Simulation summary

Within DFT (PBEsol), the WMoB$_4$ (11-20) surface [R3m] (film 9.0 angstroms in thickness) is found to have a surface energy per unit area of 3.3 J/m2. Within DFT (PBEsol), the RuCoNiAl$_6$ (11-20) surface [P3m1] (film 6.0 angstroms in thickness) is found to have a surface energy per unit area of 1.6 J/m2. Within r2SCAN+D3(BJ)-ATM, W$_6$MoN$_7$ [P-6m2] is found to have an average DOS within approximately ±0.4 eV of the Fermi level of 0.503 states/eV per atom. Within rVV10, Al$_4$Ga$_2$As$_3$I$_3$ [Cm] (remark: doubtful: the cell and its end members may not have kept one structure) is found to have an excess enthalpy over a mechanical mixture of Cm Ga$_2$AsI and Cm Al$_2$AsI of 17.04 meV/atom. Within DFT (PBEsol), the alpha-AuTi$_3$ (111) surface [Pm-3m] (film 9.3 angstroms in thickness) is found to have an average DOS within approximately ±0.2 eV of the Fermi level of 1.623 states/eV per atom. C substituting for Ge (site 2 of 6) in SnSiGe2 [Pm] (1 in 12) was studied in DFT (LDA), where its average DOS within approximately ±0.4 eV of the Fermi level equals 0.066 states/eV per atom. the Na$_3$HF$_2$ (001) surface [C2/m] (film 6.3 angstroms in thickness) was studied in HSE06@PBE, where its calculated band gap equals 4.9 eV. Within MACE-MPA-0+D3(BJ) (machine-learned potential), In$_4$GaAs$_5$ [R3m] is found to have a minimum optical phonon frequency ω$_{min}$ at the Γ point (imaginary modes negative) of 30.06 1/cm. Within PET-OMAD-S (machine-learned potential), Li$_3$Cd [Fm-3m] is found to have an average volume per atom of 18 Å³ per atom. The (001) surface of rock-salt MgS [Fm-3m] (10.4 Å film) was studied in BLYP, where its EA equals 2.5 eV. The point defect V$_\text{As}$ (q = 0) (site 4 of 5) in In$_6$PAs$_5$ [P3m1] (36 atoms per supercell) was studied in DFT (PBEsol) (remark: doubtful: the moment doesn't fit the electron count, so bands are partly filled on this k-mesh), where its total magnetization of the cell equals 0.617 μ_B and its maximum site-projected spin moment equals 0.037 μ_B. Al2In2GaAs2Sb3 [Pm] was studied in PET-MAD-S 1.6 (machine-learned potential), where its average volume per atom equals 29 Å³ per atom. the double perovskite Ba$_2$ZnMoO$_6$ (110) surface (film 8.7 angstroms in thickness) was studied in DFT (PBE), where its calculated band gap equals 1.6 eV. In$_3$Al$_2$GaZn$_3$O$_{12}$ [Cm] was studied in DFT (PBEsol), where its average distance from Ga to its 5 nearest neighbors equals 1.949 Å and its average distance from Al to its 5 nearest neighbors equals 1.876 Å. orthorhombic potassium niobium oxide was studied in PW91, where its calculated band gap equals 2.0 eV. A neutral S vacancy (site 2 of 2) in Cd3SSeTe [P3m1] (36-atom simulation cell) was studied in DFT (PBE), where its average outward displacement of the defect's nearest neighbors equals 0.080 Å and its maximum host-atom displacement Δr$_{max}$ equals 0.842 Å.